DFT results

compound & space group & case & functional & remark & result \\
\hline
antipolar orthorhombic (Pbca) Hf0.5Zr0.5O2 with Ga on 6.25% of the cation sites and compensating vacancies on 1.56% of the O sites & - & clamped to the polar phase's (001) plane at -3% biaxial strain, in its own lowest orientation, one quasi-random Hf15Zr15Ga2O63 cell & r2SCAN meta-GGA & not checked against measurements & energy relative to the polar orthorhombic Pca2_1 film -65.2 meV per formula unit \\
iPrOH adsorbed on TiN(111), with a full layer of O in the places of the next N & - & coverage 1.08 per nm², intact & r2SCAN+rVV10 & an idealized termination; a bond of the surface opens & adsorbate net charge from Bader analysis 0.12 e; ΔWF on adsorption -2.49 eV \\
charge-compensated Al/Ga co-doped polar orthorhombic ZrO2 (Pca2_1) with Al on 3.12% and Ga on 3.12% of cation sites and vacancies on 1.56% of O sites & - & stress-free, one quasi-random Zr30AlGaO63 cell, uniform polarization reversal with the polar and spacer layers swapping roles & HSE06 on r2SCAN+rVV10 geometries & - & calculated Eg (at the transition state) 5.1 eV \\
Ga-Zn-O in the amorphous phase (Ga:Zn at. ratio 1:1) & - & O atom (bonded to 4 Zn; 3.01 Å from the defect) at an O vacancy (charge 0; the missing O was bonded to 2 Ga and 1 Zn; nearest metals Zn at 1.6 Å, Ga at 1.6 Å, Ga at 2.7 Å, Zn at 3.7 Å and Ga at 3.7 Å) & LAK on r2SCAN geometries & such values missed their lab check; a learned potential made the glass & ¹⁷O QCC (C_Q) 1.50 MHz \\
bare (0001)-oriented cobalt surface & - & ordered monolayer of the phosphonic acid C8H19O3P (R-PO(OH)2 → RPO3H* + ½ H2, R = octyl), 4.76 molecules per nm², 1 per cell & rev-vdW-DF2 & not checked against measurements & grafting energy per molecule from the vapour onto the ungrafted surface (favourable when negative) -2.32 eV; monolayer formation energy per unit area from the uncoated surface and the gas (negative if favourable) -11.0 eV/nm²; φ (uncoated substrate) 5.23 eV \\
a-InGaZnO4 cooled at a rate of 270 × 10¹² K/s & - & O atom (neighbours Zn at 1.91 Å (which has 4 O), Zn at 1.92 Å (5 O), In at 2.03 Å (5 O)), defect-free, quenched sample 3, 1 eV broadening, energy scale calibrated to ZnO's measured peak & r2SCAN with half a core hole & not checked against measurements; a learned potential made the glass & cross section at the 1st of 4 maxima in the O K-edge NEXAFS spectrum 0.87 Mb; O K-edge XANES peak height (absolute cross section, 2nd of 4 peaks) 0.94 Mb; O K-edge XANES peak cross-section (peak 3 of 4) 0.75 Mb; oxygen K-edge X-ray absorption cross section at peak 4 of 4 0.68 Mb \\
homogeneous gas-phase ligand metathesis ZrCl4 + SiH3N(CH3)2 → Zr(N(CH3)2)Cl3 + SiH3Cl & - & - & ωB97X-D3(BJ) & - & length of the new zirconium–nitrogen bond in the first reaction product 1.97 Å; Mayer bond order (MBO) of the newly formed Zr–N bond in the first product 1.11; q_Hirshfeld(Zr) in product 1 0.63 e; Si-Cl distance (new bond, second product) 2.05 Å; Mayer bond order of the new Si-Cl bond in the second product 1.13; Hirshfeld charge on Si in the second product 0.34 e \\
H atom adsorbed on Mo(110) at an O precoverage of 11.4 nm⁻² & - & 1.75 nm² cell & RPBE//rev-vdW-DF2 & the same calculation in rev-vdW-DF2 missed its lab check on clean surfaces; the layer has a lower arrangement that the search missed; the clean surface's cell may differ in width & change in E_ads with respect to the pristine surface (positive = less strongly bound) 0.33 eV \\
β-Si3N4(0001) with 6.0 NH2 and 6.0 NH per nm² & - & band of the bend of NH bonded to two Si (the 4th highest in wavenumber of 4 such; one mode per cell) at the reacting site after the step N-H* + Si(nPr)Cl3 → N-Si(nPr)Cl2* + HCl, 1.5 nm² cell & r2SCAN+rVV10 & not checked against measurements; the product may have lower forms & out-of-plane IR intensity per cell 2.6 km/mol \\
amorphous In-Ga-Zn oxide (In:Ga:Zn = 5:1:6) & - & O atom (bonded to 2 In and 1 Zn; to 2 In and 2 Zn without the defect; 2.94 Å from the defect) at interstitial H (charge -1; as H on metal; nearest metals Zn at 1.6 Å, Zn at 1.7 Å, In at 2.7 Å, In at 3.4 Å and Ga at 3.6 Å) & LAK on r2SCAN geometries & such values missed their lab check; a learned potential made the glass; usually not the lowest form at this charge; includes a lasting rearrangement of the glass & ¹⁷O QCC (C_Q) 4.19 MHz \\
bare Ru(0001) vs. methylated a-SiO2 as a SiOCH model (2.8 nm⁻² Si-CH3, 1.4 nm⁻² OH) & - & initial uptake of RuO4 after the inhibitor thiophene (100 Pa; a full layer wherever it stays), precursor at 10 Pa & transition-state theory on rev-vdW-DF2//r2SCAN+rVV10 (no better than guessing on published processes) & this method missed its lab check on sticking probabilities; first steps on ideal surfaces, not a film's selectivity; one patch of a glass that a learned potential made; the slab may have a lower form; this approach missed its lab check on selectivity; uptake on Ru(0001) may be too high; uptake on SiOCH may be too low & lg of the substrate-to-substrate uptake rate ratio, Ru(0001) divided by SiOCH, T = 150 °C 13.8; lg of the substrate-to-substrate uptake rate ratio, Ru(0001) divided by SiOCH, T = 250 °C 11.9; lg of the substrate-to-substrate uptake rate ratio, Ru(0001) divided by SiOCH, T = 350 °C 10.6 \\
wurtzite gallium nitride & P63mc & interstitial Ti atom (Ti_i), charge +2, spin 1, about C3v symmetry, nucleus: Ga with 4 N at 1.94 to 1.98 Å, 3.79 Å from the atom with the most spin, mean of 3 alike & PBEsol on HSE06 geometries & the isotropic part lacks core polarization & A_iso(⁶⁹Ga) 15.6 MHz; ⁶⁹Ga anisotropic hyperfine parameter b (A∥ = a + 2b) 0.41 MHz \\
amorphous Al2O3 with 7.2 OH per nm² & - & reaction O-H* + HfCl4 → O-HfCl3* + HCl at a full inhibitor layer of aniline (bound by aniline + OH* → C6H6N* + H2O; 4.5 per nm²), less one molecule per cell,, 1.11 nm² cell & ωB97M-V//r2SCAN+rVV10 & not checked against measurements; one patch of a glass that a learned potential made; the slab has a lower form & reaction energy to the fully separated products, referenced to the separated reactants -1.07 eV \\
gas-phase reaction TiCp2Me2 + HF → TiCp2MeF + CH4 & - & - & transition-state theory on ωB97M-V//PBE0-D3(BJ) & not checked against measurements; the barrier from the reactants' complex may be much higher & log10 of the pseudo-first-order rate constant in s⁻¹ at 100 Pa of co-reactant and 200 °C -1.3; log10 of the pseudo-first-order rate constant in s⁻¹ at 100 Pa of co-reactant and 300 °C -0.6; log10 of the pseudo-first-order rate constant in s⁻¹ at 100 Pa of co-reactant and 400 °C -0.1 \\
monoclinic gallium oxide & - & pair made of a Li-for-Ga substitution and a F-for-O substitution (Li_Ga–F_O), in its lowest form at each charge & DD-r2SCAN & the supercell may bias an open shell's anisotropy; not checked against measurements & formation energy shift per percent of tensile biaxial (001) strain, q = +1, at EF = EV -83 meV/%; strain coefficient of the formation energy for uniaxial stress along [100], tension positive, charge state q = +1, EF = VBM -58 meV/% \\
an O vacancy with added N near the interface of amorphous Al2O3 on amorphous InGaZn4O7 & - & 0.2 Å into the amorphous InGaZn4O7 from interface 2 & HISS & one site in one model; not checked against measurements & Eb(N) at constant q = +1 (vs. free N atom, Eb > 0 means bound) 2.93 eV; Eb(N) at constant q = 0 (vs. free N atom, Eb > 0 means bound) 3.89 eV; dissociation energy for release of a free N atom, EF = E_CBM of a-InGaZn4O7 4.93 eV \\
P42/nmc tetragonal Hf0.25Zr0.75O2, Ba on 6.25% of cation sites, compensating O vacancies on 3.12% of O sites & - & stress-free, one quasi-random Zr23Hf7Ba2O62 cell & DFT (PBEsol) & not checked against measurements; the tetragonal cell is distorted, and is tetragonal only on average & shortest pseudocubic lattice parameter 5.103 Å; length of the middle pseudocubic axis 5.160 Å; maximum pseudocubic lattice parameter 5.163 Å \\
tantalum disilicide & P6222 & Si diffusion via vacancies, self-diffusion, rich limits set by the pure elements or spontaneous vacancies, ignoring other compounds & PBEsol on r2SCAN geometries & the same calculation in r2SCAN missed its lab check; diffusion in real samples may be far faster & Ta-rich activation energy for diffusion via equilibrium vacancies 2.14 eV; Si-rich activation energy for diffusion via equilibrium vacancies 3.01 eV \\
Ga-Zn-O in the amorphous phase (Ga:Zn at. ratio 2:1) & - & O atom (bonded to 2 Ga and 2 Zn; 3.98 Å from the defect) at an O vacancy (charge 0; the missing O was bonded to 3 Ga; nearest metals Ga at 1.4 Å, Ga at 1.6 Å, Ga at 2.3 Å, Zn at 3.2 Å and Ga at 3.3 Å) & r2SCAN meta-GGA & not checked against measurements; a learned potential made the glass; with the core hole its sign may differ & initial-state O 1s core-level binding energy shift relative to the O average in the defect-free film -0.01 eV; O 1s binding energy shift in the initial-state approximation, relative to the same atom without the defect 0.13 eV \\
gaseous NMe2⁻ & - & singlet, anion of: dimethylaminyl radical & ωB97X-D3(BJ) & - & zero point energy (ZPE) 2.042 eV \\
low-cristobalite SiO2 (101) facet carrying trimethylsilyloxy groups at 2.4/nm² and OH at 2.4/nm² & - & C atom (in a molecule with no bond to the surface; bonded to H, N and C; one of 2 alike) of intact adsorbed pyridine, coverage 0.61 per nm² & r2SCAN on r2SCAN+rVV10 geometries & one of several forms of this termination & ground-state partial charge on C from Bader analysis 0.60 e; Bader charge of C with the core hole (hole charge included) -0.70 e; adsorbate Bader electron gain in the core-hole state (overstates charge transfer) 0.09; full span of initial-state C 1s XPS shifts within the set of like atoms (highest − lowest) 0.18 eV \\
bare (0001)-oriented ruthenium surface & - & surface Ru atom (bonded to 9 Ru, and to Cl and Sn of the adsorbate; level with the adsorbate-free surface's top heavy atom) beside reacted SnCl4 (split into Sn (on Ru) and 4 × Cl (on Ru)), coverage 0.99 per nm² & PBEsol ΔSCF on r2SCAN+rVV10 geometries & its lab check passed, but had no case like this; other products may be lower & Ru 3d5/2 core-electron binding energy (CEBE) from EF on a scale anchored to one measured line 279.73 eV; ΔEB(Ru 3d5/2) relative to the substrate line -0.26 eV \\
gas-phase reaction Al(CH3)3 + SiH(OSiH3)3 → AlH(CH3)2 + Si(CH3)(OSiH3)3 & - & second reactant: a molecular model of a hydride; surface modeled: silica & ωB97M-V//ωB97X-D3(BJ) & not checked against measurements & enthalpy of activation at 298 K (singlet pathway, from separated reactants) 73.9 kJ mol⁻¹ \\
post-reactive complex for MoF5 + BH3 → MoHF4 + BH2F (ligand exchange, gas phase) & - & doublet & ωB97X-D3(BJ) & - & ΔS with respect to the free reactants at 298 K and 1 bar -146.3 J/(mol K); fluorine–boron interatomic distance for the additional bond joining the reactants 1.57 Å; Mayer bond index of the additional F–B bond joining the two reactants 0.60; total Hirshfeld charge of the reactant 1 fragment 0.12 e; net spin population (α − β) on the first reactant moiety 0.98 \\
wurtzite Al0.67Sc0.33N with substitutional Be on 12.5% of cations, charge-compensated by N vacancies on 4.17% of the N sublattice & - & stress-free, one quasi-random Al26Sc16Be6N46 cell, single domain & r2SCAN meta-GGA & not checked against measurements & piezoelectric coefficient e33 2.74 C/m²; piezoelectric coefficient e31 -0.51 C/m²; piezoelectric coefficient e15 -0.15 C/m²; e31,f -2.33 C/m² \\
wurtzite AlN & P63mc & interstitial O, neutral, 1e20 defects/cm³ & PBEsol (partly with r2SCAN force constants) + T-matrix and Boltzmann transport & the same calculation in r2SCAN missed its lab check & in-plane (⊥ c) lattice thermal conductivity at room temperature 178 W m⁻¹ K⁻¹; lattice thermal conductivity along the c axis at room temperature 160 W m⁻¹ K⁻¹ \\
zirconium diboride & P6/mmm & Ru-for-Zr substitution (Ru_Zr) & r2SCAN meta-GGA & not checked against measurements; may not be converged with the cell's size & heat of solution of ruthenium (references: bulk Ru and bulk Zr) 4.62 eV \\
Si–Ge bond cleavage by aqueous HF2⁻ in Si(OSiH3)2(GeH3)-GeH3 (a cluster model of SiGe beneath its native oxide) & - & 3 further explicit waters, etchant at 1 mol/L, associative path & LC-ωPBE-D3(BJ)/SMD//B3LYP-D4 & this method missed its lab check & relative Gibbs energy of the pre-reactive complex (25 °C, separated reactants as zero) 32.3 kJ mol⁻¹; activation free energy from the separated reactants to the first transition state (Si–F bond formation) at 25 °C 51.6 kJ mol⁻¹; relative Gibbs energy of intermediate 1 (adduct, 25 °C, separated reactants = 0) 39.5 kJ mol⁻¹; Gibbs free energy of TS2 (Si–Ge bond cleavage) relative to the separated reactants at 25 °C 62.5 kJ mol⁻¹; Gibbs free energy change at 25 °C from the separated reactants to the second intermediate, with the bond broken and a new group bonded to the central atom 44.8 kJ mol⁻¹; Gibbs free energy of TS3 (H transfer) relative to the separated reactants at 25 °C 64.7 kJ mol⁻¹ \\
monoclinic zirconia & P21/c & Ru-for-Zr substitution (Ru_Zr), net spin 1 μB at charge -3 and 0 μB at charge -4, in a metastable form at charge -3 & r2SCAN meta-GGA & one charge is never the lowest (negative U); a lower electronic state was found; such values missed their lab check & energy released on relaxing charge state -3 from the equilibrium geometry of charge state -4 to its own 1.45 eV; energy released on relaxing charge state -4 from the equilibrium geometry of charge state -3 to its own 1.34 eV \\
the gas-phase reaction cyclo[C(CH2CH3)(SiCl3)CHCHCHCH] → EtCp + SiCl3 & - & - & rev-vdW-DF2//PBE0-D3(BJ) & not checked against measurements & 298 K enthalpy of reaction 269.8 kJ mol⁻¹ \\
hydrogenated amorphous silicon, with 10% H (modelled as H12Si108) & - & reaction Si-H + H2O → Si-OH + H2 of one molecule with one Si-H bond, lowest found in a search over such bonds & rev-vdW-DF2 on r2SCAN+rVV10 geometries & barely checked against measurements; a learned potential made the glass; some cells of the glass have a lower form; probably about 0.2 eV too low, to judge by coupled cluster on molecules & energy of the transition state with respect to the separated reactants (free molecule and glass) 1.06 eV \\
wurtzite ZnO with 50% Mg on the cation sublattice & - & (0001) film at +3% biaxial strain, one quasi-random Zn24Mg24O48 cell, uniform polarization reversal through the layered hexagonal structure & DFT-LDA & - & ½ΔP on switching, c-axis component 64.6 μC/cm² \\